Computed values

formula; functional; remark; result
Pm-3m Cu3Au(100) on Fm-3m ScN(100); r2SCAN+rVV10; this method failed a lab check: work of separation; work of separation per unit area 1.87 J m-2
Sr3V2O8 (0001)/WSe2 (0001); r2SCAN+rVV10; -; "work of separation per unit area 0.379 J m-2; minimum interfacial distance 3.32 Å; interface dipole barrier -0.449 eV"
Pt (111)/TaSb2 (001), coincidence cell 4; r2SCAN+rVV10; -; "work of separation per unit area 4.39 J m-2; minimum interfacial distance 2.51 Å; contact potential difference (CPD) 2.05 eV"
Ru (0001)/Sn-terminated Zr2SnC (0001) interface; r2SCAN+rVV10; -; "interface separation energy 3.71 J m-2; adhesion work (no more than twice the surface energy of the metal) 3.71 J m-2; contact angle (CA) 81.7 °; interface spacing 2.30 Å"
Sn (100)/fcc Co (111); r2SCAN+rVV10; -; "work of separation per unit area 2.60 J m-2; minimum interfacial distance 2.52 Å; contact potential difference (CPD) -1.03 eV"
Na2Te (110)/CuInSe2 (101); r2SCAN+rVV10; -; "work of separation per unit area 0.652 J m-2; minimum interfacial distance 2.74 Å; interface dipole barrier -1.44 eV"
I-42d AgGaTe2(110) on Fm-3m BaF2(110); r2SCAN+rVV10; -; "work of separation per unit area 0.521 J m-2; minimum interfacial distance 1.89 Å; interface dipole barrier 1.89 eV"
F-43m CdTe(110) on Fm-3m ZrO2(110); r2SCAN+rVV10; -; "work of separation per unit area 0.654 J m-2; minimum interfacial distance 2.10 Å; interface dipole barrier 1.41 eV"
Sc2Te3 (001)/Xe (100), coincidence cell 2; r2SCAN+rVV10; -; "work of separation per unit area 0.127 J m-2; minimum interfacial distance 3.40 Å; interface dipole barrier 0.402 eV"
ScAl3N4 (010) [wurtzite (11-20)]/BaSnO3 (110); r2SCAN+rVV10; -; "work of separation per unit area 1.90 J m-2; minimum interfacial distance 1.77 Å; interface dipole barrier -0.0322 eV"
ZrTe2 (0001)/AlGa3N4 (010) [wurtzite (11-20)]; r2SCAN+rVV10; this method failed a lab check: work of separation; work of separation per unit area 0.354 J m-2
HfW2 (100)/hexagonal GaN (11-20); r2SCAN+rVV10; this method failed a lab check: work of separation; work of separation per unit area 3.68 J m-2